Calculated properties

crystal; case; theory; remark; 0 K dissociation energy [eV]
gas-phase dissociation ScCl2(NMe2)⁺ → ScCl(NMe2)⁺ + Cl; -; ωB97M-V//ωB97X-D3(BJ); not checked against measurements; 3.16
the gas-phase dissociation CoCp(CO)(OH2)⁻ (in loosely held pieces) → CoCp(OH2)⁻ (rearranged) + CO; -; ωB97M-V//ωB97X-D3(BJ); "not checked against measurements; spin-contaminated"; 0.83
gas-phase dissociation S(NHMe)(NEtMe)⁺ → S(NEtMe)⁺ + NHMe; -; ωB97M-V//ωB97X-D3(BJ); not checked against measurements; 2.59
the gas-phase dissociation YCl3(thf)⁺ → YCl3 + THF⁺; thf: tetrahydrofuran; ωB97M-V//ωB97X-D3(BJ); not checked against measurements; 1.13
gas-phase dissociation Sc(NH2)(NEtMe)2⁻ → Sc(NEtMe)2 + NH2⁻; -; ωB97M-V//ωB97X-D3(BJ); not checked against measurements; 3.81
SeH(NiPr2)⁺ → Se(NiPr2)⁺ + H (gas phase); -; ωB97M-V//ωB97X-D3(BJ); "not checked against measurements; the ion is at best metastable"; 2.70
gas-phase dissociation HfCl3(hmds)⁻ → HfCl3⁻ + hmds; hmds: bis(trimethylsilyl)amido; ωB97M-V//ωB97X-D3(BJ); not checked against measurements; 4.63
gas-phase dissociation AsH(OiPr)2⁻ → AsH(OiPr)⁻ + OiPr; -; ωB97M-V//ωB97X-D3(BJ); not checked against measurements; 2.17